DFT results

HSE06 predicts that As on Si's site next to Cl on C's site in 4H-SiC (P63mc) (4H polytype, charge +1, spin 1/2, on the hexagonal site of C and the hexagonal site of Si, about Cs symmetry, nucleus: Si with 4 C at 1.88 to 1.90 Å, 2.65 Å from the atom with the most spin, mean of 2 alike) (remark: the isotropic part lacks core polarization) has a ²⁹Si principal hyperfine coupling constant (smallest in magnitude) of -24.6 MHz, a ²⁹Si principal hyperfine coupling constant (intermediate in magnitude) of -24.9 MHz and a ²⁹Si HF tensor principal value Aii (largest in magnitude) of -28.3 MHz.
HSE06 gives a substitutional Pt dopant adjacent to a Li interstitial (Pt_Si–Li_i) in c-silicon (charge 0, spin 1/2, about C1 symmetry, nucleus: Si with 4 Si at 2.34 to 2.36 Å, 3.81 Å from the atom with the most spin) (remark: the ground state is unsure; the isotropic part lacks core polarization) a ²⁹Si principal hyperfine coupling constant (smallest in magnitude) of -23.0 MHz, a ²⁹Si principal hyperfine coupling constant (intermediate in magnitude) of -23.7 MHz and a ²⁹Si HF tensor principal value Aii (largest in magnitude) of -35.6 MHz.
HSE06 gives O-site S adjacent to a Na interstitial (S_O–Na_i) in alpha-quartz silicon dioxide (charge 0, spin 1/2, about C1 symmetry, nucleus: Si with 3 O at 1.69 to 1.73 Å and 1 S at 2.24 Å, with the most spin) (remark: the isotropic part lacks core polarization) a ²⁹Si principal hyperfine coupling constant (smallest in magnitude) of -1286 MHz, a ²⁹Si principal hyperfine coupling constant (intermediate in magnitude) of -1296 MHz and a ²⁹Si HF tensor principal value Aii (largest in magnitude) of -1423 MHz.
HSE06 predicts that P on Si's site next to P on Si's site in ZrSiO4 (I41/amd) (charge +1, spin 1/2, about Cs symmetry, nucleus: Si with 4 O at 1.61 to 1.63 Å, 3.65 Å from the atom with the most spin, mean of 2 alike) (remark: this charge is never the stable one; the isotropic part lacks core polarization) has a ²⁹Si principal hyperfine coupling constant (smallest in magnitude) of 0.04 MHz, a ²⁹Si principal hyperfine coupling constant (intermediate in magnitude) of 0.84 MHz and a ²⁹Si HF tensor principal value Aii (largest in magnitude) of -1.19 MHz.
HSE06 gives Si on Y's site in cubic Y2O3 (Ia-3) (charge 0, spin 1/2, on the Y site with 6 O at a mean 2.28 Å, about C1 symmetry, nucleus: Si with 4 O at 1.66 to 1.69 Å, part of the defect, 3.77 Å from the atom with the most spin) (remark: this charge is never the stable one; the isotropic part lacks core polarization) a ²⁹Si principal hyperfine coupling constant (smallest in magnitude) of -22.9 MHz, a ²⁹Si principal hyperfine coupling constant (intermediate in magnitude) of -23.1 MHz and a ²⁹Si HF tensor principal value Aii (largest in magnitude) of -25.3 MHz.
HSE06 predicts that Al on Si's site next to Al on Si's site in beta-Si3N4 (P63/m) (charge -1, spin 1/2, about Cs symmetry, nucleus: Si with 4 N at 1.74 Å, 3.33 Å from the atom with the most spin, mean of 2 alike) (remark: the isotropic part lacks core polarization) has a ²⁹Si principal hyperfine coupling constant (smallest in magnitude) of 1.95 MHz, a ²⁹Si principal hyperfine coupling constant (intermediate in magnitude) of 3.56 MHz and a ²⁹Si HF tensor principal value Aii (largest in magnitude) of 3.69 MHz.
HSE06 predicts that Si-site Ag (Ag_Si) in zinc blende SiGe (an ordered alloy, charge +1, spin 1, about Cs symmetry, nucleus: Si with 4 Ge at 2.37 to 2.40 Å, 4.72 Å from the atom with the most spin, mean of 2 alike) (remark: the isotropic part lacks core polarization) has a ²⁹Si principal hyperfine coupling constant (smallest in magnitude) of 0.09 MHz, a ²⁹Si principal hyperfine coupling constant (intermediate in magnitude) of 0.83 MHz and a ²⁹Si HF tensor principal value Aii (largest in magnitude) of -5.87 MHz.
HSE06 gives Cr on Si's site in Si2N2O (Cmc21) (charge 0, spin 1, about C1 symmetry, nucleus: Si with 1 O at 1.62 Å and 3 N at 1.71 to 1.73 Å, 3.0 Å from the atom with the most spin) (remark: the isotropic part lacks core polarization) a ²⁹Si principal hyperfine coupling constant (smallest in magnitude) of -7.95 MHz, a ²⁹Si principal hyperfine coupling constant (intermediate in magnitude) of -8.12 MHz and a ²⁹Si HF tensor principal value Aii (largest in magnitude) of -11.3 MHz.
HSE06 gives Hf-site vanadium in zircon-type hafnium orthosilicate (charge 0, spin 1/2, about D2d symmetry, nucleus: Si with 4 O at 1.63 Å, 3.55 Å from the atom with the most spin, mean of 4 alike) (remark: the isotropic part lacks core polarization) a ²⁹Si principal hyperfine coupling constant (smallest in magnitude) of 1.11 MHz, a ²⁹Si principal hyperfine coupling constant (intermediate in magnitude) of 1.29 MHz and a ²⁹Si HF tensor principal value Aii (largest in magnitude) of 1.79 MHz.